Compound  Space group  System  Method  Remark  Result
nickel monosilicide (NiSi)  No. 62  substitutional Ga impurity at the Si site (Ga_Si), MnP prototype, 96 atoms in the defect-free supercell  DFT-r2SCAN  -  q_Bader(Ga) 0.44 e; closest Ga-Ni contact 2.35 Å; coordination number of Ga 8; trace of the relaxation volume tensor 2.4 Å^3; lowest eigenvalue of the elastic dipole tensor 1.7 eV; intermediate principal value of the double-force tensor 2.4 eV
Mo3Al  No. 223  substitutional Nb impurity at the Al site (Nb_Al), rich limits from the elemental reference phases or the onset of spontaneous vacancy formation, neglecting secondary compound phases  optB86b-vdW on r2SCAN geometries  not checked against measurements  Nb impurity formation energy in the Mo-rich limit, referenced to bulk Nb 0.69 eV; Nb impurity formation energy in the Al-rich limit, referenced to bulk Nb 1.60 eV
gas-phase dissociation GaCp3 → GaCp2 + Cp  -  -  PBE0-D3(BJ)//ωB97X-D3(BJ)  not checked against measurements  0 K bond dissociation energy 2.49 eV
splitting of surface-bound Ta(CH3)2(NH)Cl into surface-bound Ta(CH3)2Cl and NH on the nitrogen-terminated (10-11) face of the epsilon phase of TaN  -  -  rev-vdW-DF2  this method missed its lab check  activation barrier relative to the adsorbed reactant 0.75 eV